{"compound": "BeCu3Te4", "space_group": "P-43m", "method": "N12", "bulk modulus [GPa]": 58}
{"compound": "C3IN", "space_group": "#11", "system": "at a pressure of 3 GPa", "method": "HSE06+D3", "remark": "doubtful", "hole mass (harmonic mean over directions) [m_e]": 2.661}
{"compound": "Ca2AsI", "space_group": "#156", "system": "[0001], [1-100] shear strain component = +1.12%", "method": "PBEsol+D3(BJ)+SOC", "remark": "doubtful", "hole mass (harmonic mean over directions) [m_e]": 0.962}
{"compound": "TiRhCoGe", "space_group": "R3m", "method": "GGA-PBEsol", "density [g/cm³]": 8.939, "mean distance to the nearest neighbour [Å]": 2.553, "lattice constant a [Å]": 4.207, "lattice constant c [Å]": 10.27, "mean distance from the Ge site to its 8 nearest neighbours [Å]": 2.573}
{"compound": "RbLiWO4", "space_group": "#159", "method": "RS-DDH", "calculated band gap [eV]": 8.07}
{"compound": "In3AlP2Sb2", "space_group": "C2", "method": "DFT-LDA", "remark": "doubtful: it includes the strain energy of another functional's geometry", "energy relative to the Cmm2 order [meV/atom]": 5.292}
{"compound": "CuAl8", "space_group": "#139", "system": "+2% equibiaxial strain in (001)", "method": "HSEsol", "density of states within about 0.2 eV of the Fermi level [states/eV per atom]": 0.295, "mean in-plane stress, positive in tension [GPa]": 3.256}
{"compound": "La4OsRhFe2Si8", "space_group": "Cm", "system": "+1.5% biaxial strain in the (001) plane", "method": "r²SCAN", "longest distance from Rh to its first shell of neighbours [Å]": 2.411, "strain normal to the (001) plane [%]": -1.216}
{"compound": "MoCo3Si2", "space_group": "#123", "method": "GGA-PBEsol", "volume [Å³ per atom]": 11.1}
{"compound": "Ga2Se2Te", "space_group": "#109", "system": "+0.5% equibiaxial strain in (100)", "method": "GGA-PBEsol", "calculated smallest direct gap [eV]": 1.681}
{"compound": "Ru2NiCuAl2", "space_group": "P4mm", "system": "at 20 GPa", "method": "WC", "density of states within about 0.4 eV of the Fermi level [states/eV per atom]": 0.789}
{"compound": "Mg2SnSe4", "space_group": "#227", "system": "-0.8% equibiaxial strain in (001)", "method": "HSE", "volume [Å³ per atom]": 24.4}
{"compound": "HfGeO4", "space_group": "#65", "method": "rev-vdW-DF2", "formation energy [eV per atom]": -2.72}
{"compound": "BiAlCl6", "space_group": "R-3", "method": "DFT-LDA", "formation energy [eV per atom]": -1.42}
{"compound": "HfMo3V2N6", "space_group": "#156", "method": "PET-OMat-S (machine-learned potential)", "formation energy [eV per atom]": -0.81}
{"compound": "HfNb5MoN7", "space_group": "#107", "method": "MACE-MPA-0 (machine-learned potential)", "lowest optical phonon at the zone centre (negative if imaginary) [cm⁻¹]": 49.06}
{"compound": "ordered InTe0.5Se0.5", "space_group": "#164", "method": "DFT-LDA", "formation energy [eV per atom]": -0.36}
{"compound": "Cs3RhH6", "space_group": "#225", "method": "r²SCAN", "formation energy [eV per atom]": -0.39}
{"compound": "C16H48Ge4Tl2P2", "space_group": "#2", "method": "SOGGA", "remark": "doubtful: it includes the strain energy of another functional's geometry", "formation energy [eV per atom]": -0.11}
{"compound": "BaCaCo2O8", "space_group": "#5", "method": "CHGNet 0.3.0 (machine-learned potential)", "lowest optical phonon at the zone centre (negative if imaginary) [cm⁻¹]": -45.83}
{"compound": "ScMn6Al2Ge4", "space_group": "#187", "system": "opposite spins on successive (10-11) layers", "method": "GGA-PBEsol", "net magnetic moment [μB per atom]": 0.00}
{"compound": "Ba2Ag2ZnO2S2", "space_group": "#139", "method": "LDA+U", "volume [Å³ per atom]": 17.3}
{"compound": "PbVS3", "space_group": "Cmc21", "system": "on the lattice of BaVS3", "method": "HSE", "net magnetic moment [μB per atom]": 0.20}
{"compound": "Cs2Zn2AsP", "space_group": "#187", "method": "r²SCAN", "onset of strong absorption (10 per μm) [eV]": 1.816, "reflectance at 589 nm [%]": 28.66, "refractive index at 589 nm": 3.148, "extinction coefficient at 589 nm": 0.666, "refractive index at 193 nm": 1.517, "extinction coefficient at 193 nm": 1.646}